DFT results

formula, case, functional, remark, result
clean (0001) facet of Ru, "reaction [C6H6N]* + Ru(cymene)(chd) → [C6H6N]Ru(cymene)* + chd (Ru(cymene)(chd) = (1,3-cyclohexadiene)(p-cymene)ruthenium) at a full inhibitor layer of aniline (bound by aniline → C6H6N* + ½ H2; 1.9 per nm²), less one molecule per cell,, A = 1.57 nm², P = 10 Pa", transition-state theory on r2SCAN+rVV10, "not checked against measurements; crowded by its periodic images; from a constrained structure, not a true saddle; the separated products may be too high; with estimated vibrations", "log10 of the net turnover frequency in s⁻¹ at 150 °C, neglecting competing reactions -10.7; log10 of the net turnover frequency in s⁻¹ at 250 °C, neglecting competing reactions -6.1; log10 of the net turnover frequency in s⁻¹ at 350 °C, neglecting competing reactions -3.1"
SiO2 in non-crystalline form, "one NH3 molecule, at the transition state in the bottleneck of one simulation cell, within a ring of 9 Si and 9 O, centered 2.48 Å from the nearest atom of the unperturbed glass, shortest contact H···O 2.27 Å", r2SCAN+rVV10, a learned potential made the glass, harmonic vibrational frequency of the guest's 7th highest mode with the glass atoms frozen 320 cm-1; harmonic vibrational frequency of the guest's 8th highest mode with the glass atoms frozen 270 cm-1; harmonic vibrational frequency of the guest's 9th highest mode with the glass atoms frozen 250 cm-1; harmonic vibrational frequency of the guest's 10th highest mode with the glass atoms frozen 170 cm-1; harmonic vibrational frequency of the guest's 11th highest mode with the glass atoms frozen 120 cm-1
an O vacancy in a stack of amorphous HfO2 between TaN(001) electrodes, "3.8 Å from the electrode's outer plane at interface 1, in the amorphous HfO2, at a site bonded to 3 Hf, 8.0×10¹³ per cm²", r2SCAN, one site in one model, number of electrons transferred from the defect to the electrode (Bader) 0.02; smallest Hf-Hf separation across the vacancy 3.09 angstrom
a free-standing (101) film of 5 cation layers cut from tetragonal (P42/nmc) HfO2, "indexed on a 3.6 × 3.6 × 5.2 Å cell, with 2 H2O taken up on each face per 45 Å² cell", r2SCAN+rVV10, not checked against measurements; it may have no barrier to the lower form; only metastable, "effective coordination number in cation layer 1 from the surface, averaged over both faces 6.3; effective coordination number in cation layer 2 from the surface, averaged over both faces 6.5; effective coordination number in cation layer 3 from the surface, averaged over both faces 6.7"